Simulation summary

RPBE at r2SCAN's lattice gives Hf on Al's site next to O on N's site in wurtzite AlN (P63mc) (charge -1, Cs symmetry, atom: the defect's O, with 3 Al and 1 Hf as neighbours) an ω_E (stiffest axis, all other atoms clamped) of 692 1/cm.
r2SCAN meta-GGA gives the complex formed by substitutional vanadium on the silicon site and substitutional phosphorus on the carbon site in 4H-SiC (4H polytype, charge +2, C3v symmetry, atom: the defect's P, with 3 Si and 1 V as neighbours) an ω_E (stiffest axis, all other atoms clamped) of 447 1/cm, a single-atom vibrational frequency along the axis of intermediate stiffness with all other atoms frozen of 445 1/cm and an Einstein wavenumber along the softest principal axis (all other atoms fixed) of 421 1/cm.
PBEsol at r2SCAN's lattice predicts that Si(C)-N(C) in cubic diamond (C) (charge 0, Cs symmetry, atom: the defect's N, with 2 C and 1 Si as neighbours) has an ω_E (stiffest axis, all other atoms clamped) of 1047 1/cm.
r2SCAN meta-GGA predicts that O(i)-O(i) in ferroelectric orthorhombic HfO2 (charge +2, at a 3-fold site of O, C1 symmetry, atom: the O with the 2nd shortest nearest-neighbour distance of the defect's 3, with 1 O and 2 Hf as neighbours) has an ω_E (stiffest axis, all other atoms clamped) of 701 1/cm, a single-atom vibrational frequency along the axis of intermediate stiffness with all other atoms frozen of 666 1/cm and an Einstein wavenumber along the softest principal axis (all other atoms fixed) of 317 1/cm.
r2SCAN meta-GGA predicts that H(i)-Li(Mg) in MgO (charge 0, Cs symmetry, atom: the defect's Li, with 1 H and 5 O as neighbours) has an ω_E (stiffest axis, all other atoms clamped) of 617 1/cm, a single-atom vibrational frequency along the axis of intermediate stiffness with all other atoms frozen of 382 1/cm and an Einstein wavenumber along the softest principal axis (all other atoms fixed) of 313 1/cm.
RPBE gives O(N)-O(N) in h-BN (P63/mmc) (at the measured lattice, charge 0, C1 symmetry, atom: the defect's O with the longer distance to its nearest B, with 2 B as neighbours) an ω_E (stiffest axis, all other atoms clamped) of 934 1/cm.
r2SCAN meta-GGA predicts that Si on As's site next to interstitial Li in zinc-blende GaAs (F-43m) (charge 0, C3v symmetry, atom: the defect's Li, with 1 Si, 3 As and 6 Ga as neighbours) has an ω_E (stiffest axis, all other atoms clamped) of 377 1/cm, a single-atom vibrational frequency along the axis of intermediate stiffness with all other atoms frozen of 360 1/cm and an Einstein wavenumber along the softest principal axis (all other atoms fixed) of 358 1/cm.
r2SCAN meta-GGA predicts that V(As)-C(As) in AlAs (charge 0, Cs symmetry, atom: the defect's C, with 4 Al as neighbours) (remark: the defect has a further local mode, which wasn't calculated) has an ω_E (stiffest axis, all other atoms clamped) of 623 1/cm, a single-atom vibrational frequency along the axis of intermediate stiffness with all other atoms frozen of 561 1/cm and an Einstein wavenumber along the softest principal axis (all other atoms fixed) of 533 1/cm.
r2SCAN meta-GGA gives Si on In's site next to a vacancy of O in bixbyite In2O3 (Ia-3) (charge +3, C1 symmetry, atom: the defect's Si, with 4 O as neighbours) an ω_E (stiffest axis, all other atoms clamped) of 623 1/cm, a single-atom vibrational frequency along the axis of intermediate stiffness with all other atoms frozen of 597 1/cm and an Einstein wavenumber along the softest principal axis (all other atoms fixed) of 511 1/cm.
r2SCAN meta-GGA gives F(i)-Sn(Ga) in GaN (charge 0, Cs symmetry, atom: the defect's F, with 2 Ga, 1 Sn and 6 N as neighbours) an ω_E (stiffest axis, all other atoms clamped) of 531 1/cm, a single-atom vibrational frequency along the axis of intermediate stiffness with all other atoms frozen of 464 1/cm and an Einstein wavenumber along the softest principal axis (all other atoms fixed) of 408 1/cm.
PBEsol at r2SCAN's lattice predicts that interstitial Li in wurtzite ZnO (P63mc) (charge +1, C3v symmetry, atom: the defect's Li, with 3 O and 6 Zn as neighbours) has an ω_E (stiffest axis, all other atoms clamped) of 492 1/cm.
RPBE at r2SCAN's lattice gives the point defect Al(Sc) in cubic Sc2O3 (Ia-3) (charge +1, C1 symmetry, atom: the defect's Al, with 5 O as neighbours) an ω_E (stiffest axis, all other atoms clamped) of 393 1/cm.
r2SCAN meta-GGA predicts that N(O)-C(N) in sinoite (Si2N2O) (charge +2, C1 symmetry, atom: the defect's N, with 1 C and 2 Si as neighbours) has an ω_E (stiffest axis, all other atoms clamped) of 1025 1/cm, a single-atom vibrational frequency along the axis of intermediate stiffness with all other atoms frozen of 688 1/cm and an Einstein wavenumber along the softest principal axis (all other atoms fixed) of 408 1/cm.
PBEsol at r2SCAN's lattice gives Zr(Ga)-Be(Ga) in monoclinic Ga2O3 (charge 0, at a 4-fold site of Ga and a 6-fold site of Ga, C1 symmetry, atom: the defect's Be, with 4 O as neighbours) an ω_E (stiffest axis, all other atoms clamped) of 689 1/cm.